Calculated properties

Os2Al3 [#139], suspended (001)-oriented film, 2.83 nm in thickness,, 20 atomic layers thick, Al surface and Os subsurface layers 1.26 Å apart on each side before relaxation, [010] transport at 300 K, resolved by projection onto atom-centered spheres
functional: r2SCAN
surface-state fraction G_SS/G of the ballistic conductance (states over 75% localised within 5 Å of the surface): 27 %

NH2/H-terminated AlN(10-10) (one NH2 per surface Al, one H per surface N), etch step *Al + *NH + HF(g) + HF(g) → *Al-F + *NH-H + HF(g) (HF splitting its H-F bond over Al and NH, with a second HF as the proton's relay), 0.93 nm² slab model
functional: rev-vdW-DF2//r2SCAN+rVV10
remark: not checked against measurements; a higher saddle may lie on the way; other bonds change too; the saddle covers only a later part of the step
forward barrier from the starting geometry of the path: 0.60 eV
ΔE_TS vs. isolated reactants: -1.50 eV
effective barrier (largest energy rise from an earlier to a later state along the pathway, including desorption): 1.46 eV

gas-phase abstraction Ir(acac)(CO)2 + O → Ir(CH3C(O)CHC(CH2)O)(CO)2 + OH, acac: acetylacetonate
functional: transition-state theory with Eckart tunneling on r2SCAN-D4//ωB97X-D3(BJ)
remark: not checked against measurements
log10 of the high-pressure-limit rate constant (cm³ molecule⁻¹ s⁻¹) at 100 °C: -9.6
log10 of the high-pressure-limit rate constant (cm³ molecule⁻¹ s⁻¹) at 200 °C: -9.9
log10 of the high-pressure-limit rate constant (cm³ molecule⁻¹ s⁻¹) at 300 °C: -10.2
log10 of the high-pressure-limit rate constant (cm³ molecule⁻¹ s⁻¹) at 400 °C: -10.4

clean niobium (110) surface, ordered monolayer of the amine C12H27N (R-NH2 → RNH2*, R = dodecyl), 4.34 molecules/nm², 1 per cell
functional: BEEF-vdW on rev-vdW-DF2 geometries
remark: not checked against measurements
energy change per molecule on reaction of the gas with the uncoated surface (negative if energy is released): -1.51 eV
bare-substrate work function: 4.68 eV

α-Al2O3, pair made of aluminum-site yttrium and aluminum-site carbon, charge 0, spin 1/2, about C1 symmetry, nucleus: Al with 6 O at 1.78 to 2.18 Å, 3.16 Å from the atom with the most spin, mean of 2 alike
functional: DD-PBE0 on HSE06 geometries
net spin within the atom's Voronoi cell: 0.007 electrons

m-ZrO2, oxygen-site selenium, charge -1, spin 1/2, on the O site with 3 Zr at a mean 2.09 Å, about C1 symmetry, nucleus: Se with 4 Zr at 2.48 to 2.96 Å and 3 O at 2.68 to 2.79 Å, part of the defect, 2.49 Å from the atom with the most spin
functional: r2SCAN on HSE06 geometries
net spin within the atom's Voronoi cell: 0.009 electrons

Sr- and Ta-codoped o-HfO2 (Pca2₁), Sr at 6.25% and Ta at 12.5% of the cation sublattice, zero stress, one Hf26Ta4Sr2O64 special quasirandom structure (SQS)
functional: r2SCAN
mean static k value at fixed strain: 25.2
static relative permittivity ε_r along the long axis a at constant strain: 20.8
static dielectric constant along b at fixed strain: 29.0
static relative permittivity ε_r along the polar c-axis at constant strain: 25.6

trisilylamine adsorbed on hydroxylated bixbyite In2O3(111), with 3.4 bridging OH per nm², coverage 0.56 per nm², intact
functional: r2SCAN+rVV10
remark: at best metastable, as a reacted form is lower in r2SCAN+rVV10; a bond of the surface opens
adsorbate charge state from Bader charge analysis (net charge, electron gain negative): 0.37 e
ΔE_vac on adsorption: 0.45 eV

alpha-quartz SiO2 [#154], pair made of lithium at an interstitial site and silicon-site boron, charge -1, spin 1/2, about C1 symmetry, nucleus: Si with 4 O at 1.60 to 1.63 Å, 3.17 Å from the atom with the most spin
functional: DD-PBE0 on HSE06 geometries
remark: this charge is never the stable one; the isotropic part lacks core polarization
²⁹Si Fermi contact term: -28.5 MHz
b(²⁹Si) (A∥ = a + 2b): -2.34 MHz

gaseous PMe2(OiPr), name: isopropoxydimethylphosphine
functional: ωB97M-V//ωB97X-D3(BJ)
ΔE_relax (cation, neutral geometry → cation geometry): -0.91 eV

amorphous In-Ga oxide (In:Ga = 1:5), O atom (bonded to 1 In and 2 Ga at 1.84 to 2.15 Å), defect-free, quenched sample 6
functional: r2SCAN
remark: such values missed their lab check; a learned potential made the glass
¹⁷O QCC (C_Q): 5.74 MHz
electric field gradient asymmetry parameter: 0.48

interstitial H near the interface of orthorhombic HfO2(100) on amorphous SiO2, 0.9 Å into the amorphous SiO2 from interface 1, bonded to 1 O at charge +1, bonded to 1 Si at charge -1
functional: HISS
remark: one site in one model; the H stays a proton, with its electrons on the stack's own atoms; the same calculation in HSE06 missed its lab check
effective electron correlation energy, U_eff, of the defect in charge state 0: -3.66 eV

rutile SnO2 [P42/mnm], Cr on Sn's site, charge -1, spin 3/2, about D2h symmetry, nucleus: O with 3 Sn at 2.06 Å, 3.81 Å from the atom with the most spin, mean of 4 alike
functional: DD-PBE0 on HSE06 geometries
isotropic ¹⁷O HFCC: -1.03 MHz
uniaxial hyperfine constant b of the oxygen-17 nucleus (A∥ = a + 2b): -0.21 MHz
e²qQ/h for ¹⁷O: 6.48 MHz
net spin within the atom's Voronoi cell: 0.002 electrons

the reaction AlH(iPr-amd)* → Al(iPr-amd)* + H* on Al/Cu-terminated η2-CuAl(001) (axes b < c < a), iPr-amd: N,N'-diisopropylacetamidinate
functional: optB88-vdW//rev-vdW-DF2
remark: the same calculation in rev-vdW-DF2 missed its lab check; the barrier may be far too high, as the path may not begin at the reactant's lowest pose
energy barrier for the surface reaction from the adsorbed initial state: 1.08 eV

bond-breaking step SiH4* → SiH3* + hydrogen adatom on molybdenum (110) with a preadsorbed N(CH3)2 density of 2.7 nm⁻², lateral cell area: 1.12 nm²
functional: r2SCAN+rVV10//rev-vdW-DF2
remark: the same calculation in rev-vdW-DF2 missed its lab check on clean surfaces' barriers; an adsorbed state may be short-lived; it may split as it lands
energy barrier for the surface reaction from the adsorbed initial state: 0.02 eV

bare wurtzite ZnO(10-10), etch step F2(g) → 2 F (each on 2 Zn) (F2 breaking its F-F bond), 1.34 nm² cell
functional: r2SCAN+rVV10
remark: not checked against measurements
reaction energy ΔE_r (product relative to isolated reactants): -4.02 eV

Ru/o-HfO2/Ru stack in short circuit ((111)-oriented Pca2_1 film, (0001)-oriented metal), 6 cation planes thick, hcp Ru strained to fit the film, abrupt single-domain model, polarization counted from cubic fluorite, with 1/2 O added for each outermost cation at its top interface, polarized away from the top interface
functional: PBEsol on r2SCAN+rVV10 geometries
remark: not checked against measurements
electron barrier shift ΔΦ_e at the upper interface (nonstoichiometric minus stoichiometric): 0.50 eV

gaseous As(NEt2)2(OH)⁺, doublet, cation of: bis(diethylamino)(hydroxy)arsine
functional: ωB97X-D3(BJ)
Hirshfeld charge q(As): 0.47 e
least positive Hirshfeld charge on one diethylamido ligand: 0.11 e
most positive Hirshfeld charge on one diethylamido ligand: 0.49 e
sum of Hirshfeld atomic charges over the OH ligand: -0.06 e
Hirshfeld spin population on the As atom: 0.02
lowest Hirshfeld spin population on one diethylamido ligand: 0.05

Ni3 cluster adsorbed on clean RuO2(110), putative global minimum, unreacted with the surface
functional: PBEsol
remark: the same calculation in r2SCAN+rVV10 missed its lab check; includes a change of the slab's own moment; rests on an intact structure that is metastable against reacting with the surface; the slab's magnetism may be an artefact
energy per atom to break the cluster up completely into isolated adatoms on the surface: 0.53 eV
binding energy of one atom to the rest of the adsorbed cluster, relative to an isolated adatom (positive if bound): 0.90 eV

h-BN, missing nitrogen atom, N↑ − N↓ equivalent to 1 μB at q = 0 and 0 μB at q = -1
functional: HSE06
ΔQ (0/-1): 1.79 amu^½ Å
largest single-atom relaxation between charge states 0 and -1: 0.23 Å

V_O near an interface of HfO2/SiO2/Si(001), depth 0.9 Å into a-HfO2 from the second SiO2–HfO2 interface (interface 3), mixed 2 Hf + 1 Si coordination
functional: HSE06
remark: one site in one model; one charge is only metastable; this method missed its lab check
(+1/0) charge transition level above the Si VBM: -0.28 eV
E_c − E(+1/0), Si: 1.41 eV
thermodynamic transition level ε(+1/0) relative to the valence band maximum of amorphous HfO2: 2.93 eV
separation between the amorphous HfO2 conduction-band edge and the +1/0 trap level, E_C − E_t: 2.62 eV
thermodynamic transition level ε(+1/0) relative to the valence band maximum of amorphous SiO2: 3.57 eV
separation between the amorphous SiO2 conduction-band edge and the +1/0 trap level, E_C − E_t: 3.90 eV

GaP [#216], As substituting for Ga at the Ga-core 60° perfect dislocation, Burgers vector 1/2⟨110⟩, line along ⟨110⟩, glide plane (111), core structure: glide set, with a 5/7 ring and a single period, one defect per 15.4 Å of line
functional: r2SCAN
distance between arsenic and its closest atom in the bulk, charge +1: 2.44 Å
Löwdin atomic charge on As in the bulk (q = +1): 0.32 e
m_Hirshfeld(As) in the bulk, q = +1: 0.10 μ_B

indium zinc oxide (amorphous, 1 In per 5 Zn), O atom (bonded to 1 In and 3 Zn; 3.42 Å from the defect) at an O vacancy (charge +2; the missing O was bonded to 1 In and 3 Zn; nearest metals Zn at 2.0 Å, Zn at 2.2 Å, Zn at 2.5 Å, In at 2.6 Å and In at 3.3 Å)
functional: LAK on r2SCAN geometries
remark: such values missed their lab check; a learned potential made the glass
¹⁷O QCC (C_Q): 2.69 MHz

amorphous In-Ga-Zn oxide (In:Ga:Zn = 1:2:1), O atom (bonded to 1 In and 3 Zn; 3.61 Å from the defect) at an O vacancy holding two H (charge 0; as two H on metals; the missing O was bonded to 2 Ga and 1 Zn; nearest metals Ga at 1.7 Å, Zn at 2.6 Å, Ga at 2.6 Å, Ga at 3.1 Å and Ga at 3.1 Å)
functional: LAK on r2SCAN geometries
remark: such values missed their lab check; a learned potential made the glass; includes a lasting rearrangement of the glass
¹⁷O QCC (C_Q): -2.12 MHz